## gas-phase reaction W(NEtMe)5 → WH(NEtMe)4 + MeN=CHMe
transition-state theory on r2SCAN-D4//PBE0-D3(BJ) results
remark: not checked against measurements; the saddle lies below the separated products
log10 k_uni (s⁻¹) in the high-pressure limit at 200 °C: 1.0
log10 k_uni (s⁻¹) in the high-pressure limit at 300 °C: 3.1
log10 k_uni (s⁻¹) in the high-pressure limit at 400 °C: 4.6

## polar o-phase (Pca21) ZrO₂ (010) film with 5 layers of metal ions and vacuum on both sides, polar axis c, bare
one-shot HSE06 on r2SCAN+rVV10 orbitals and geometries results
remark: not checked against measurements; it may have no barrier to the lower form; only metastable; the k-mesh can miss a band edge
ionisation energy I measured to the upper of the slab's two vacuum levels: 8.04 eV
ionisation potential referenced to the lower of the two faces' vacuum levels: 7.99 eV
electron affinity referenced to the higher of the slab's two vacuum levels: 3.13 eV
electron affinity Eea of the termination with the lower vacuum energy: 3.08 eV
theoretical electronic band gap (counting any surface states): 4.9 eV

## C54 TiSi₂ in No. 70, with a the shortest axis and c the longest
PBEsol + Boltzmann transport results
remark: the same calculation in r2SCAN missed its lab check
phonon-limited electron mean free path at 295 K along the a axis, calculated as ρλ divided by the phonon-limited resistivity: 11.0 nm
electron mean free path λ along b at 295 K, from the ρλ product and the phonon-limited resistivity: 11.0 nm
phonon-limited electron mean free path at 295 K along the c axis, calculated as ρλ divided by the phonon-limited resistivity: 12.4 nm
λe along a (current-weighted, T = 295 K): 12.0 nm
current-weighted electron MFP along b at 295 K: 12.5 nm
electron mean free path along [001], weighted by contribution to the current, at 295 K: 14.0 nm

## gaseous Ru(EtCp)2, name: bis(ethylcyclopentadienyl)ruthenium
ωB97M-V//ωB97X-D3(BJ) results
ruthenium 4d content of the orbital vacated by vertical electron removal: 85 %
carbon 2p content of the orbital vacated by vertical electron removal: 13 %
r_rms (ionized orbital, vertical ionization): 1.4 Å

## clean Si(001)-(2×1) with one subsurface P atom just below the reaction site, reaction AsH3(g) → AsH2* + H* (dissociative adsorption) at the two atoms of one dimer (bare Si and bare Si), 2.36 nm² cell
transition-state theory on HSE06-D3(BJ)//r2SCAN+rVV10 results
remark: r2SCAN+rVV10 missed its lab check on barriers; a lower path may exist; its electronic state is in doubt; the adsorbed state is at another site
base-10 logarithm of the rate constant (s⁻¹) at 400 °C, with the adsorbed state as the initial state: 8.3
base-10 logarithm of the rate constant (s⁻¹) at 600 °C, with the adsorbed state as the initial state: 9.2
base-10 logarithm of the rate constant (s⁻¹) at 800 °C, with the adsorbed state as the initial state: 9.8
base-10 logarithm of the rate constant (s⁻¹) at 1000 °C, with the adsorbed state as the initial state: 10.2

## In-Ga-O in the amorphous phase (In:Ga at. ratio 2:1), O atom (bonded to 3 In; 3.23 Å from the defect) at an O vacancy holding one H (charge -1; as H on metal; the missing O was bonded to 3 In and 1 Ga; nearest metals In at 1.7 Å, Ga at 2.2 Å, In at 2.2 Å, Ga at 2.5 Å and Ga at 3.5 Å)
r²SCAN results
remark: not checked against measurements; a learned potential made the glass; metals trap two of the electrons, and in HSE06 such forms are almost never as stable as charge +1; without the cell's charged background, about 0.2 eV higher per unit of positive charge; with the core hole its sign may differ
initial-state oxygen 1s core-electron binding energy minus its mean value in the film without defects: 0.11 eV
initial-state O 1s core-level binding energy shift relative to the same atom in the defect-free structure: -0.01 eV

## In-Zn-O in the amorphous phase (In:Zn at. ratio 1:1), Zn atom (neighbours O at 1.92, 1.97, 2.00 and 2.18 Å; H at 1.72 Å; nearest metal Zn at 2.95 Å; 1.72 Å from the defect) at interstitial H (charge 0; as H on metal; nearest metals Zn at 1.7 Å, Zn at 1.8 Å, In at 2.4 Å, Zn at 3.2 Å and In at 3.3 Å)
r²SCAN results
remark: a learned potential made the glass; the structure isn't a minimum in HSE06; this form is never the stable one in HSE06
s-channel spin population in the atom's projector augmented-wave sphere: -0.008 electrons
spin-up minus spin-down p occupancy of the atom's PAW sphere: 0.002 electrons
d contribution to the atomic spin moment inside the PAW sphere: 0.075 electrons

## Ti(N(CH3)2)4 adsorbed on Si-terminated TiSi(210) (axes b < c < a)
optB88-vdW//rev-vdW-DF2 results
remark: the same calculation in rev-vdW-DF2 missed its lab check; some starts fell apart, so it may be short-lived
energy of adsorption (negative = exothermic): -2.05 eV
formation energy ΔEf with respect to solid titanium and gaseous CH₄, NH₃ and H₂: 3.41 eV

## Al(CH₃)Br(ads) → Al(CH₃)(ads) + Br(ads) on Al₃Sc(111) with mixed Al/Sc termination
harmonic transition-state theory on rev-vdW-DF2 results
remark: this method missed its lab check on barriers
log₁₀ of the forward rate constant kf (s⁻¹) at 200 °C: 10.8
log₁₀ of the forward rate constant kf (s⁻¹) at 300 °C: 11.1
log₁₀ of the forward rate constant kf (s⁻¹) at 400 °C: 11.3
common logarithm of the rate constant of the back reaction in s⁻¹ per site, at 300 °C and unit coverages: 10.4

## Al3 Ru2 in No. 139, Mg_{Ru} defect
LAK + defect scattering theory results
remark: not checked against measurements
direction-averaged residual resistivity per atomic percent in the dilute limit: 32.6 μΩ cm per at.%

## a 5-atom In cluster on Ru(0001), with a full layer of H in fcc hollows, unreacted with the surface
GGA-PBEsol results
remark: the same calculation in r2SCAN+rVV10 missed its lab check; a larger cell may hold a lower, longer shape
energy of the heaped or upright form less the flat-lying form: 0.42 eV

## gas-phase reaction Y(OEt)3 + NH3 → Y(NH2)(OEt)2 + EtOH
PBE0-D3(BJ) results
modulus of the imaginary harmonic frequency of the transition structure: 240 cm^-1
dTS(N-H), breaking bond: 1.524 Å
dTS(Y-O), breaking bond: 2.309 Å
transition-state O-H bond length (bond being formed): 1.081 Å
transition-state Y-N bond length (bond being formed): 2.296 Å